Simulation summary

CaCH2O3Cl (space group C2/m), -0.5% biaxial strain in the (001) plane | HSE06@PBE | calculated smallest direct gap 5.284 eV